DFT results

Crystal  Symmetry  System  Theory  Remark  Result
diamond cubic Si  Fd-3m  interstitial N, in the lowest form on its migration path  r2SCAN meta-GGA  this method missed its lab check  trace of the relaxation volume tensor for q = -1, EF at the VBM 10.3 Å3; defect relaxation volume in charge state -1 at EF = E_CBM 13.1 Å3
beta-Ga₂O₃  -  Mg_Ga-F_O complex, lowest-energy configuration for each charge state  HSEsol  not checked against measurements  V_rel (q = 0) 3.4 Å3; strain derivative of the formation energy in charge state 0 under tensile biaxial strain in the (001) plane -62 meV/%; slope of defect formation energy vs. axial tensile strain, uniaxial stress in the [100] direction, q = 0 -12 meV/%
monoclinic HfO₂  No. 14  V_O-V_O complex, lowest-energy configuration for each charge state  DD-r2SCAN  not checked against measurements  trace of the relaxation volume tensor for q = +1, EF at the VBM -3.4 Å3; defect relaxation volume in charge state +1 at EF = E_CBM -2.1 Å3
wurtzite GaN  P63mc  Al on Ga's site next to interstitial H, in its lowest form at each charge  HSE06 hybrid DFT  not checked against measurements  trace of the relaxation volume tensor for q = -1, EF at the VBM 1.6 Å3; defect relaxation volume in charge state -1 at EF = E_CBM -4.5 Å3; strain derivative of the defect formation energy, dE_f/dε, for biaxial tension in the (001) plane, q = -1, EF at the VBM 28 meV/%; rate of change of the formation energy with uniaxial-stress tensile strain along [100], q = -1, Fermi energy at the valence band edge, lowest value over orientations 2 meV/%; formation energy change per unit tensile strain under [100] uniaxial stress, highest value over orientations, q = -1, EF at the valence band maximum 13 meV/%
tetragonal copper dialuminide  I4/mcm, No. 140  substitutional B on the Cu site  r2SCAN meta-GGA  -  relaxation volume in a 192-site supercell -7.9 Å3; distance from the point-defect atom to the closest copper atom 2.27 Å; Q_Bader(B), defect atom -2.16 e
AlN  -  V_N-Zn_Al complex, lowest-energy configuration for each charge state  DD-r2SCAN  not checked against measurements  trace of the relaxation volume tensor for q = +2, EF at the VBM 10.0 Å3; defect relaxation volume in charge state +2 at EF = E_CBM 24.1 Å3; strain derivative of the defect formation energy, dE_f/dε, for biaxial tension in the (001) plane, q = +2, EF at the VBM -37 meV/%; rate of change of the formation energy with uniaxial-stress tensile strain along [100], q = +2, Fermi energy at the valence band edge, lowest value over orientations -28 meV/%; formation energy change per unit tensile strain under [100] uniaxial stress, highest value over orientations, q = +2, EF at the valence band maximum -6 meV/%
alpha-quartz SiO₂  -  Fe_Si, lowest-energy configuration for each charge state  HSE06 hybrid DFT  not checked against measurements  trace of the relaxation volume tensor for q = +1, EF at the VBM -5.0 Å3; defect relaxation volume in charge state +1 at EF = E_CBM 11.8 Å3
Ag  Fm-3m  vacancy of Ag  DFT (PBEsol)  this method missed its lab check  trace of the relaxation volume tensor -5.2 Å3; biaxial strain coefficient of the formation energy, (111) plane, tensile strain positive 43 meV/%; strain derivative of the defect formation energy under uniaxial tension along [100] 6 meV/%